First-principles data

According to r²SCAN, silicon carbide (No. 186) (4H polytype, [0001] uniaxial compression, all other stress components zero) has a separation of the silicon–carbon neighbours most extended by the load at 10% applied compressive strain of 1.858 angstrom, a separation of the silicon–carbon neighbours most extended by the load at 12% applied compressive strain of 1.855 angstrom, a separation of the silicon–carbon neighbours most extended by the load at 14% applied compressive strain of 1.853 angstrom, a separation of the silicon–carbon neighbours most extended by the load at 16% applied compressive strain of 1.853 angstrom, a separation of the silicon–carbon neighbours most extended by the load at 18% applied compressive strain of 1.855 angstrom and a separation of the silicon–carbon neighbours most extended by the load at 20% applied compressive strain of 1.861 angstrom.